{"formula": "Pt(PO4)(OH)", "sg": "P-1", "xc": "r2SCAN shifted to the HSE06 gap", "absorption threshold for vertical transitions at α = 1 μm⁻¹ [eV]": 3.49, "calculated blueshift of the absorption onset from the bandgap [eV]": 0.20, "absorption threshold for vertical transitions at α = 10 μm⁻¹ [eV]": 3.77, "α_direct at λ = 589 nm [per μm]": 0.00, "ideal PCE at 0.5 μm absorber thickness (direct transitions only) [%]": 1.4}
{"formula": "C9H9BN6O3", "sg": "P63/m", "xc": "r2SCAN+rVV10 shifted to the HSE06 gap", "absorption threshold for vertical transitions at α = 1 μm⁻¹ [eV]": 4.61, "calculated blueshift of the absorption onset from the bandgap [eV]": 0.12, "absorption threshold for vertical transitions at α = 10 μm⁻¹ [eV]": 4.68, "α_direct at λ = 589 nm [per μm]": 0.00, "ideal PCE at 0.5 μm absorber thickness (direct transitions only) [%]": 0.0}
{"formula": "Ce1 K2 Na2 O4", "sg": "C2/m", "xc": "r2SCAN shifted to the HSE06 gap", "absorption threshold for vertical transitions at α = 1 μm⁻¹ [eV]": 3.89, "calculated blueshift of the absorption onset from the bandgap [eV]": 0.17, "absorption threshold for vertical transitions at α = 10 μm⁻¹ [eV]": 4.12, "α_direct at λ = 589 nm [per μm]": 0.00, "ideal PCE at 0.5 μm absorber thickness (direct transitions only) [%]": 0.2}
{"formula": "F4 Li1 U1", "sg": "C2/c", "xc": "r2SCAN+U shifted to the HSE06 gap", "absorption threshold for vertical transitions at α = 1 μm⁻¹ [eV]": 3.15, "calculated blueshift of the absorption onset from the bandgap [eV]": 0.21, "absorption threshold for vertical transitions at α = 10 μm⁻¹ [eV]": 3.91, "α_direct at λ = 589 nm [per μm]": 0.00, "ideal PCE at 0.5 μm absorber thickness (direct transitions only) [%]": 2.7}
{"formula": "Fe1 Ga1 Ni1 O4", "sg": "P4122", "xc": "r2SCAN+U shifted to the HSE06 gap", "absorption threshold for vertical transitions at α = 1 μm⁻¹ [eV]": 3.34, "calculated blueshift of the absorption onset from the bandgap [eV]": 0.20, "absorption threshold for vertical transitions at α = 10 μm⁻¹ [eV]": 4.40, "α_direct at λ = 589 nm [per μm]": 0.00, "ideal PCE at 0.5 μm absorber thickness (direct transitions only) [%]": 1.9}
{"formula": "Bi1 Np2 O9 Rb3", "sg": "P-3m1", "xc": "r2SCAN shifted to the HSE06 gap", "absorption threshold for vertical transitions at α = 1 μm⁻¹ [eV]": 2.88, "calculated blueshift of the absorption onset from the bandgap [eV]": 0.21, "absorption threshold for vertical transitions at α = 10 μm⁻¹ [eV]": 3.13, "α_direct at λ = 589 nm [per μm]": 0.00, "ideal PCE at 0.5 μm absorber thickness (direct transitions only) [%]": 5.8}
{"formula": "Br5 Cs4 Tl1", "sg": "I4", "xc": "r2SCAN shifted to the HSE06 gap + SOC", "absorption threshold for vertical transitions at α = 1 μm⁻¹ [eV]": 4.35, "calculated blueshift of the absorption onset from the bandgap [eV]": 0.00, "absorption threshold for vertical transitions at α = 10 μm⁻¹ [eV]": 4.35, "α_direct at λ = 589 nm [per μm]": 0.00, "ideal PCE at 0.5 μm absorber thickness (direct transitions only) [%]": 0.0}
{"formula": "Br5 Cu1 K1 Y1", "sg": "C2/c", "xc": "r2SCAN+rVV10 shifted to the HSE06 gap", "absorption threshold for vertical transitions at α = 1 μm⁻¹ [eV]": 3.72, "calculated blueshift of the absorption onset from the bandgap [eV]": 0.08, "absorption threshold for vertical transitions at α = 10 μm⁻¹ [eV]": 4.10, "α_direct at λ = 589 nm [per μm]": 0.00, "ideal PCE at 0.5 μm absorber thickness (direct transitions only) [%]": 0.5}